Calculated properties

Task: estimate the DFT (r2SCAN) result for NaCuSe3 (space group C2/c).
Answer: formation enthalpy -0.41 eV atom⁻¹

Q: What does r²SCAN+rVV10 give for C9H8N2O6 (space group P-1)?
A: The mean atomic volume is 9.3 Å3/atom.

Task: estimate the DFT (r2SCAN) result for trigonal Y₃P₂S (space group #164).
Answer: CIELAB lightness L* 56, a* value -2, yellowness (b*) -7 and C* value in CIELAB color space 7

Task: estimate the DFT (r2SCAN) result for orthorhombic intermetallic MoPd₅Pt₂ (space group #55).
Answer: PDOS(EF) of molybdenum 4d orbitals per eV per atom of Mo 1.61, PDOS(EF) of palladium 4d orbitals per eV per atom of Pd 0.63 and PDOS(EF) of platinum 5d orbitals per eV per atom of Pt 0.72

Q: What does DFT (r2SCAN) give for monoclinic AgCr₅S₈ (silver chromium sulfide) (space group #11)?
A: The conduction-band density-of-states effective mass is 3.0 m₀, the effective density of states in the conduction band at room temperature is 1.3e+20 cm^-3, the separation between the lowest conduction band and the next one of the same spin is 0.04 eV, the effective mass of holes is 2.3 m₀, the DOS effective mass m*_DOS (holes) is 2.8 m₀ and the effective density of states at the valence band edge at room temperature is 1.2e+20 cm^-3.

Q: What does r²SCAN+U give for CsMn(NO2)3 (space group R3)?
A: The formation enthalpy is -0.86 eV atom⁻¹.

Q: What does DFT (r2SCAN) give for monoclinic intermetallic V₄W₅Mo₄ (space group #12)?
A: The PDOS(EF) of vanadium 3d orbitals per eV per atom of V is 0.54, the PDOS(EF) of tungsten 5d orbitals per eV per atom of W is 0.29 and the PDOS(EF) of molybdenum 4d orbitals per eV per atom of Mo is 0.31.

Task: estimate the DFT (r2SCAN) result for tetragonal intermetallic Ti₄PdAl (space group #123).
Answer: mean atomic volume 16.2 Å3/atom

Q: What does DFT (r2SCAN) give for rhombohedral intermetallic SrCa₂Mg₂Ga₂ (space group #166)?
A: The unscreened Drude plasma frequency ħω_p is 2.17 eV, the unscreened plasma energy (minimum over polarisation directions) is 2.05 eV, the lowest plasmon energy is 10.96 eV, the −ε′/ε″ (633 nm) is 0.19, the αs (opaque sample) is 46 % and the visible light transmission (VLT) through a 10 nm film is 25 %.

Q: What does hybrid DFT (HSE06) give for monoclinic CaGe₂VO₇ (space group #5)?
A: The size of the largest magnetic moment inside any vanadium atomic sphere is 0.80 μ_B.

Task: estimate the DFT (r2SCAN) result for Am2Ta2O7 (space group Fd-3m).
Answer: real part of the dielectric function at 633 nm 2.7 and absorptive part ε2 of the complex permittivity for 633 nm light 1.0

Q: What does DFT (r2SCAN) give for tetragonal Zr₂V₆Sb₉ (zirconium vanadium antimonide) (space group #129)?
A: The n(Sb 5p) per atom summed over filled states is 3.5 and the occupied Sb 5p band center relative to the Fermi level is -3.31 eV.

Q: What does DFT (r2SCAN) give for rhombohedral intermetallic BaNi₂Rh (space group #166)?
A: The principal EFG component Vzz at the Ba site is -17.1 ×10²¹ V/m², the quadrupole asymmetry parameter for barium is 0.00, the magnitude of the Ba quadrupole coupling constant is 97.7 MHz, the highest pure quadrupole resonance frequency of barium is 48.9 MHz, the principal EFG component Vzz at the Ni site is -0.91 ×10²¹ V/m² and the quadrupole asymmetry parameter for nickel is 0.00.

Q: What does DFT (r2SCAN) give for monoclinic Mg₇Si₈O₂₂(O₂) (space group #12)?
A: The E_hull is 50 meV atom⁻¹, the cohesive energy is 5.95 eV atom⁻¹ and the theoretical density is 2.86 g/cm³.

Task: estimate the DFT (r2SCAN) result for TiCo4Si2 (space group P42/mnm).
Answer: average Bader volume of Ti 10.4 Å^3, average Bader volume of Co 11.7 Å^3 and average Bader volume of Si 13.7 Å^3

Task: estimate the DFT (r2SCAN) result for hexagonal intermetallic Zr₂Co₃Ga (space group #194).
Answer: unscreened Drude plasma frequency ħω_p 1.97 eV, unscreened plasma energy (minimum over polarisation directions) 1.64 eV, lowest plasmon energy 17.68 eV, αs (opaque sample) 38 %, visible light transmission (VLT) through a 10 nm film 15 % and hyperbolic bandwidth 0.00 eV